Computed values

## diamond cubic Si in Fd-3m, No. 227, Nb_i center, charge +1, spin 1, about C3v symmetry, nucleus: Nb with 10 Si at 2.44 to 2.81 Å, part of the defect and with the most spin
PBEsol on HSE06 geometries results
remark: transition-metal guests' couplings missed their lab check; sensitive to the k-mesh; the orbital term is left out, and may be large
axial ⁹³Nb hyperfine coupling b (A∥ = a + 2b): -9.32 MHz